F-43m GaAs(110) on R3c BiFeO3(11-20) was studied in r2SCAN+rVV10 with HSE06 band edges, where its Ev(GaAs) - Ev(BiFeO₃) equals 2.24 eV and its Ec(GaAs) - Ec(BiFeO₃) equals 0.166 eV.

Within r2SCAN+rVV10 with HSE06 band edges, a cubic ZnSe(110)/orthorhombic AlGaN₂(100) [wurtzite (11-20)] stack is found to have an Ev(ZnSe) - Ev(AlGaN₂) of 0.677 eV and an Ec(ZnSe) - Ec(AlGaN₂) of -1.37 eV.

Within r2SCAN+rVV10 with HSE06 band edges, a monoclinic AlGa₃N₄(010) [wurtzite (11-20)]/monoclinic ScAl₃N₄(010) [wurtzite (11-20)] stack is found to have an Ev(AlGa₃N₄) - Ev(ScAl₃N₄) of 0.521 eV and an Ec(AlGa₃N₄) - Ec(ScAl₃N₄) of -0.786 eV.

a t-HfO₂(101)/hexagonal WS₂(0001) stack was studied in r2SCAN+rVV10 with HSE06 band edges, where its Ev(HfO₂) - Ev(WS₂) equals -2.63 eV and its Ec(HfO₂) - Ec(WS₂) equals 2.17 eV.

Within r2SCAN+rVV10 with HSE06 band edges, a TiO₂(101) [P4₂/mnm]/orthorhombic SnS(100) stack, coincidence cell 2 is found to have an Ev(TiO₂) - Ev(SnS) of -2.83 eV and an Ec(TiO₂) - Ec(SnS) of -0.684 eV.

Within r2SCAN+rVV10 with HSE06 band edges, a cubic Mg₂Si(110)/rhombohedral KPrO₂(10-14) stack (remark: 4f levels left out) is found to have an Ev(Mg₂Si) - Ev(KPrO₂) of 3.36 eV and an Ec(Mg₂Si) - Ec(KPrO₂) of -1.13 eV.

Within r2SCAN+rVV10 with HSE06 band edges, P4/nmm BaHI(001) on I-42d AgAlTe2(101) is found to have an Ev(BaHI) - Ev(AgAlTe₂) of -0.955 eV and an Ec(BaHI) - Ec(AgAlTe₂) of 0.576 eV.

a cubic RbF(100)/tetragonal AlInP₂(112) [zincblende (110)] stack, coincidence cell 3 was studied in r2SCAN+rVV10 with HSE06 band edges, where its Ev(RbF) - Ev(AlInP₂) equals -3.03 eV and its Ec(RbF) - Ec(AlInP₂) equals 2.52 eV.

a trigonal La₂O₃(01-11)/cubic SrO(100) stack was studied in r2SCAN+rVV10 with HSE06 band edges, where its Ev(La₂O₃) - Ev(SrO) equals -0.527 eV and its Ec(La₂O₃) - Ec(SrO) equals -0.0274 eV.

Within r2SCAN+rVV10 with HSE06 band edges, a cubic CuBr(110)/rhombohedral RhF₃(10-14) stack is found to have an Ev(CuBr) - Ev(RhF₃) of 0.894 eV and an Ec(CuBr) - Ec(RhF₃) of -0.121 eV.

Within r2SCAN+rVV10 with HSE06 band edges, P-3m1 La2O2Se(01-11) on Fm-3m LiF(100) is found to have an Ev(La₂O₂Se) - Ev(LiF) of 4.58 eV and an Ec(La₂O₂Se) - Ec(LiF) of -4.01 eV.

a hexagonal BN(0001)/rhombohedral RbHoSe₂(0001) stack was studied in r2SCAN+rVV10 with HSE06 band edges (remark: 4f levels left out), where its Ev(BN) - Ev(RbHoSe₂) equals -4.09 eV and its Ec(BN) - Ec(RbHoSe₂) equals -1.14 eV.

a cubic RbF(100)/tetragonal Sr₂TiO₄(001) stack, coincidence cell 2 was studied in r2SCAN+rVV10 with HSE06 band edges, where its Ev(RbF) - Ev(Sr₂TiO₄) equals -3.28 eV and its Ec(RbF) - Ec(Sr₂TiO₄) equals 0.927 eV.

P2/c ScNbO4(110) on P2/c ZnWO4(110), fit 4 was studied in r2SCAN+rVV10 with HSE06 band edges, where its Ev(ScNbO₄) - Ev(ZnWO₄) equals 0.0798 eV and its Ec(ScNbO₄) - Ec(ZnWO₄) equals 0.868 eV.

Within r2SCAN+rVV10 with HSE06 band edges, an orthorhombic antiperovskite Ba₃GeO(010)/tetragonal TeO₂(100) stack is found to have an Ev(Ba₃GeO) - Ev(TeO₂) of 2.56 eV and an Ec(Ba₃GeO) - Ec(TeO₂) of -0.986 eV.

a cubic GaSb(110)/hexagonal MoTe₂(0001) stack was studied in r2SCAN+rVV10 with HSE06 band edges, where its Ev(GaSb) - Ev(MoTe₂) equals 0.518 eV and its Ec(GaSb) - Ec(MoTe₂) equals -0.0764 eV.

a B1 MgO(100)/orthorhombic PtGeSe(010) stack was studied in r2SCAN+rVV10 with HSE06 band edges, where its Ev(MgO) - Ev(PtGeSe) equals -0.772 eV and its Ec(MgO) - Ec(PtGeSe) equals 5.02 eV.

Within r2SCAN+rVV10 with HSE06 band edges, a cubic CaS(100)/tetragonal ZnGeAs₂(100) stack is found to have an Ev(CaS) - Ev(ZnGeAs₂) of -1.89 eV and an Ec(CaS) - Ec(ZnGeAs₂) of 0.480 eV.

a zinc-blende BN(110)/rhombohedral B(11-20) stack was studied in r2SCAN+rVV10 with HSE06 band edges, where its Ev(BN) - Ev(B) equals -4.91 eV and its Ec(BN) - Ec(B) equals -1.17 eV.

Within r2SCAN+rVV10 with HSE06 band edges, a rhombohedral AlF₃(0001)/cubic CdF₂(111) stack, coincidence cell 2 is found to have an Ev(AlF₃) - Ev(CdF₂) of -1.39 eV and an Ec(AlF₃) - Ec(CdF₂) of 4.13 eV.

Within r2SCAN+rVV10 with HSE06 band edges, a cubic CsHgF₃(100)/cubic In₂O₃(100) stack is found to have an Ev(CsHgF₃) - Ev(In₂O₃) of 0.293 eV and an Ec(CsHgF₃) - Ec(In₂O₃) of 0.0215 eV.

a hexagonal CdSe(0001)A/rhombohedral Ca₂AsI(0001) stack was studied in r2SCAN+rVV10 with HSE06 band edges, where its Ev(CdSe) - Ev(Ca₂AsI) equals -1.52 eV and its Ec(CdSe) - Ec(Ca₂AsI) equals -2.17 eV.

a monoclinic V₂O₅(001)/orthorhombic CaSc₂O₄(100) stack was studied in r2SCAN+rVV10 with HSE06 band edges, where its Ev(V₂O₅) - Ev(CaSc₂O₄) equals -1.82 eV and its Ec(V₂O₅) - Ec(CaSc₂O₄) equals -4.18 eV.

Within r2SCAN+rVV10 with HSE06 band edges, an orthorhombic GdScO₃(001)/tetragonal BaTiO₃(110) stack (remark: 4f levels left out) is found to have an Ev(GdScO₃) - Ev(BaTiO₃) of 0.404 eV and an Ec(GdScO₃) - Ec(BaTiO₃) of 3.40 eV.

Within r2SCAN+rVV10 with HSE06 band edges, an orthorhombic PtF₄(010)/triclinic HfZrO₄(110) [baddeleyite (110)] stack is found to have an Ev(PtF₄) - Ev(HfZrO₄) of -1.59 eV and an Ec(PtF₄) - Ec(HfZrO₄) of -3.66 eV.

Within r2SCAN+rVV10 with HSE06 band edges, a trigonal SiO₂(01-11)/monoclinic La₂SiO₅(100) stack, coincidence cell 3 is found to have an Ev(SiO₂) - Ev(La₂SiO₅) of -2.06 eV and an Ec(SiO₂) - Ec(La₂SiO₅) of -0.439 eV.

Within r2SCAN+rVV10 with HSE06 band edges, a monoclinic HfZrO₄(001) [ferroelectric hafnia (100)]/orthorhombic SrSi₆N₈(010) stack is found to have an Ev(HfZrO₄) - Ev(SrSi₆N₈) of -2.03 eV and an Ec(HfZrO₄) - Ec(SrSi₆N₈) of -0.756 eV.

Within r2SCAN+rVV10 with HSE06 band edges, an orthorhombic Ca₂Sn(001)/cubic Si(100) stack is found to have an Ev(Ca₂Sn) - Ev(Si) of 0.846 eV and an Ec(Ca₂Sn) - Ec(Si) of 0.110 eV.

F-43m ZnSe(110) on Pmc21 ScAlN2(110) [wurtzite (10-10)] was studied in r2SCAN+rVV10 with HSE06 band edges, where its Ev(ZnSe) - Ev(ScAlN₂) equals 0.907 eV and its Ec(ZnSe) - Ec(ScAlN₂) equals -0.962 eV.

R-3c RhF3(01-12) on R-3c Al2O3(01-12) was studied in r2SCAN+rVV10 with HSE06 band edges, where its Ev(RhF₃) - Ev(Al₂O₃) equals 0.817 eV and its Ec(RhF₃) - Ec(Al₂O₃) equals -4.18 eV.

a hexagonal InGaO₃(10-12)/cubic CdTe(110) stack was studied in r2SCAN+rVV10 with HSE06 band edges, where its Ev(InGaO₃) - Ev(CdTe) equals -3.02 eV and its Ec(InGaO₃) - Ec(CdTe) equals -1.02 eV.

a tetragonal GeO₂(100)/hexagonal WSe₂(0001) stack was studied in r2SCAN+rVV10 with HSE06 band edges, where its Ev(GeO₂) - Ev(WSe₂) equals -3.98 eV and its Ec(GeO₂) - Ec(WSe₂) equals -1.65 eV.